First-principles data

## α-cristobalite SiO₂ (101) with silanol number αOH = 4.9 nm⁻² (single silanols), surface O atom (bonded to H and Si, and to Ta of the adsorbate; level with the adsorbate-free surface's top heavy atom) beside the adsorbed product of the step O-TaCl4* + BEt3 → O-TaEtCl3* + BEt2Cl (earlier: TaCl5 binds at O-H and loses Cl as HCl), coverage 0.61 per nm²
r2SCAN ΔSCF on r2SCAN+rVV10 geometries results
remark: its lab check passed, but had no case like this; the product may have lower forms
oxygen 1s ionisation energy referred to the adsorbate-free surface's vacuum level after calibration against a single measured line: 539.09 eV
O 1s core-level shift with respect to the substrate line: 1.12 eV
initial-state part of BE(O 1s) − BE(substrate O 1s): 0.99 eV
final-state component of the O 1s CLS (referenced to the substrate line): 0.13 eV